Calculated properties

crystal & case & functional & remark & result \\
\hline
clean Ru(0001) & C atom (bonded to H, 2 C and Pt; one of 2 alike) of intact adsorbed Pt(MeCp)Me3, coverage 0.99 per nm² & PBEsol ΔSCF on r2SCAN+rVV10 geometries & its lab check passed, but had no case like this; partly dissociated, with a bond stretched by over 18%; at best metastable, as a reacted form is lower & core-level C 1s binding energy (from the Fermi level, calibrated to one measured line) 284.33 eV \\
gaseous 2,2,2-trifluoroethanol (CF3CH2OH) & C atom (bonded to 3 F and C), isolated molecule & HSE06 ΔSCF on r2SCAN+rVV10 geometries & - & core-level C 1s binding energy (from the vacuum level, calibrated to one measured line) 298.72 eV; core-level C 1s binding-energy shift (relative to C bonded to 4 H in gaseous CH4) 7.88 eV \\
(2×1)-reconstructed Si(100) surface with each dimer atom capped by one H & C atom (in CH3Zn; bonded to 3 H and Zn) of reacted ZnMe2 (split into CH3Zn (on Si) and CH3 (on Si)), coverage 0.85 per nm² & r2SCAN ΔSCF on r2SCAN+rVV10 geometries & its lab check passed, but had no case like this; other products may be lower; a charge-transfer final state, so the main line may lie higher & core-level C 1s binding energy (from the vacuum level of the adsorbate-free surface, calibrated to one measured line) 288.54 eV \\
gaseous 1-isopropylcyclopentadiene (iPrCpH) & C atom (bonded to H and 3 C), isolated molecule & HSE06 ΔSCF on r2SCAN+rVV10 geometries & - & core-level C 1s binding energy (from the vacuum level, calibrated to one measured line) 290.72 eV; core-level C 1s binding-energy shift (relative to C bonded to 4 H in gaseous CH4) -0.12 eV \\
clean Rh(111) & C atom (bonded to 3 H and Al, and to Rh of the surface; one of 2 alike) of intact adsorbed AlMe3, coverage 1.01 per nm² & PBEsol ΔSCF on r2SCAN+rVV10 geometries & its lab check passed, but had no case like this & core-level C 1s binding energy (from the Fermi level, calibrated to one measured line) 283.68 eV \\
clean Mo(110) & C atom (bonded to 3 H and C; one of 3 alike) of intact adsorbed AlEt3, coverage 0.89 per nm² & PBEsol ΔSCF on r2SCAN+rVV10 geometries & its lab check passed, but had no case like this; at best metastable, as a reacted form is lower & core-level C 1s binding energy (from the Fermi level, calibrated to one measured line) 284.55 eV \\
NH2/NH-terminated β-Si3N4(0001) with 6.0 NH2 nm⁻² and 6.0 NH nm⁻² & C atom (in C5H13O2Si; bonded to 3 H and O; 3.2 Å above the adsorbate-free surface's top heavy atom) of the adsorbed product of the step N-H* + Si(nPr)(OMe)3 → N-Si(nPr)(OMe)2* + MeOH, coverage 0.67 per nm² & PBEsol ΔSCF on r2SCAN+rVV10 geometries & its lab check passed, but had no case like this; the product may have lower forms & core-level C 1s binding energy (from the vacuum level of the adsorbate-free surface, calibrated to one measured line) 291.10 eV \\
bare Ge(100), with buckled dimers (p(2×2)) & C atom (bonded to 2 C and O) of intact adsorbed acetylacetone (enol), coverage 0.78 per nm² & HSE06 ΔSCF on r2SCAN+rVV10 geometries & less sure, as electrons probably drifted into a level that the hole pulls down & core-level C 1s binding energy (from the vacuum level of the adsorbate-free surface, calibrated to one measured line) 290.37 eV \\
bare RuAl(110) & C atom (bonded to 3 H and C; one of 2 alike) of intact adsorbed iPrOH, coverage 1.00 per nm² & RPBE ΔSCF on r2SCAN+rVV10 geometries & its lab check passed, but had no case like this & core-level C 1s binding energy (from the Fermi level, calibrated to one measured line) 284.80 eV \\
clean α-Al2O3(0001) & C atom (in C4H12NSi; bonded to 3 H and N; one of 2 alike) of reacted SiMe2(NMe2)2 (split into C4H12NSi (on Al and O) and C2H6N (on Al)), coverage 0.73 per nm² & HSE06 ΔSCF on r2SCAN+rVV10 geometries & its lab check passed, but had no case like this; other products may be lower & core-level C 1s binding energy (from the vacuum level of the adsorbate-free surface, calibrated to one measured line) 290.94 eV \\
Ir(111)-(2×2)-O (θ = 1/4, fcc sites) & C atom (in C5H5; bonded to H and 2 C, and to Ir of the surface; one of 5 alike) of the adsorbed product of the step RuCp2 → Ru(C5H5)* + C5H5*, coverage 0.98 per nm² & r2SCAN ΔSCF on r2SCAN+rVV10 geometries & its lab check passed, but had no case like this; the product may have lower forms & core-level C 1s binding energy (from the Fermi level, calibrated to one measured line) 284.08 eV \\
clean W(110) & C atom (in C8H22MoN4; bonded to 3 H and N; one of 5 alike) of reacted Mo(NMe2)4 (split into C8H22MoN4 (on W) and 2 × H (on W)), coverage 0.88 per nm² & r2SCAN ΔSCF on r2SCAN+rVV10 geometries & its lab check passed, but had no case like this; other products may be lower & core-level C 1s binding energy (from the Fermi level, calibrated to one measured line) 285.14 eV \\